Computed values

crystal	space group	case	theory	work function [eV]
(0 1 1)-oriented Fe$_{2}$NiB surface	Pnma	-	DFT (r2SCAN)	4.65
(1 1 1)-oriented A15 V$_{3}$Ir surface	Pm$\bar{3}$n	-	r2SCAN+rVV10	4.14
(1 1 2)-oriented La$_{2}$Ni$_{2}$Ag surface	Immm	no spin	r2SCAN+rVV10	2.96
(1 0 0)-oriented La$_{2}$C$_{2}$F surface	C2/c	-	DFT (r2SCAN)	2.12
(0 1 0)-oriented TaWB surface	Cmcm	-	DFT (r2SCAN)	5.08
(1 7 0)-oriented Mg$_{3}$RhSn surface	Cmcm	-	DFT (PBEsol)	3.74
(1 1 0)-oriented γ-brass Cu$_{5}$Zn$_{8}$ surface	-	-	DFT (PBEsol)	4.73
Rh5Ga2As	Pbam	(010) surface	DFT (r2SCAN)	4.62
(1 0 0)-oriented Sc$_{2}$Ta$_{3}$Ge$_{4}$ surface	Pnma	-	DFT (r2SCAN)	3.55
(20$\bar{2}$1)-oriented YPd$_{2}$Al$_{3}$ surface	P6/mmm	-	DFT (r2SCAN)	4.07
(10$\bar{1}$3)-oriented Ti$_{2}$CSb surface	P6$_{3}$/mmc	-	DFT (PBEsol)	4.34
HfZr5Si4	P4/m	(211) surface	DFT (r2SCAN)	3.73